First-principles data

crystal & space group & case & theory & remark & result \\
\hline
diamond cubic Si & Fd-3m & S on Si's site next to interstitial Cl, charge 0, spin 1/2, about Cs symmetry, nucleus: S with 2 Si at 2.18 Å, part of the defect, 3.28 Å from the atom with the most spin & DD-PBE0 on HSE06 geometries & the sign means little, as η is near 1 & ³³S nuclear quadrupole coupling constant -20.5 MHz \\
the aqueous equilibrium [Sb(OH)3] + Cl⁻ + H⁺ ⇌ [SbCl(OH)2] + H2O & - & - & PBE0-D3(BJ)/SMD//B3LYP-D4 with no outer waters and a literature proton hydration energy & not checked against measurements, and ωB97M-V/SMD's mean absolute error on binding constants is 8.1 log units & log10(K_eq) at T = 25 °C 9.6 \\
fluorinated (-111) surface of monoclinic HfO2 with 18.3 F atoms per nm² & - & surface F atom (bonded to Hf; 0.5 Å below the adsorbate-free surface's top heavy atom) beside intact adsorbed Mo(CO)6, θ = 0.76 nm⁻² & r2SCAN on r2SCAN+rVV10 geometries & the surface is metastable, as it has a lower form; a bond of the surface opens & Bader effective charge of fluorine in the ground state -0.68 e; q_Bader(F) with the core hole (hole charge included) 0.04 e \\
rock-salt TiN & Fm-3m & Rh on Ti's site & DFT-PBEsol & not checked against measurements & elastic dipole P, with P_ij = P δ_ij (positive for expansion of the host) 3.2 eV \\